{"compound": "monoclinic zirconium(IV) oxide", "space_group": "No. 14", "system": "complex formed by Zr-site Ga and O-site C, charge 0, spin 1/2, on the O site with 3 Zr at a mean 2.09 Å, about C1 symmetry, nucleus: Zr with 7 O at 2.05 to 2.30 Å and 1 C at 2.76 Å, 2.76 Å from the atom with the most spin", "method": "PBEsol on HSE06 geometries", "remark": "this charge is never the stable one; the isotropic part lacks core polarization", "⁹¹Zr anisotropic hyperfine coupling constant b (A∥ = a + 2b) [MHz]": -2.84}